Simulation summary

Mg on In's site with added H near the interface of amorphous Al2O3 on amorphous In3GaZn2O8 (2.4 Å into the amorphous In3GaZn2O8 from interface 1) was studied in DFT-HSE06 (remark: one site in one model; includes a wider rearrangement of the stack; not checked against measurements), where its passivation reaction energy (negative if exothermic) exchanging atoms with H2 molecules (Fermi level at mid-gap of amorphous In3GaZn2O8) equals -2.16 eV. V_O–2H complex near the interface of a-HfO2 on a-InGaZn4O7 (1.8 angstroms inside the InGaZn4O7 (amorphous) from interface 1) was studied in HISS (remark: one site in one model; a lower structure may be missing; the passivant doesn't stay bonded at the defect; not checked against measurements), where its passivation reaction energy (negative if exothermic) exchanging atoms with H2 molecules (Fermi level at mid-gap of amorphous InGaZn4O7) equals -3.84 eV.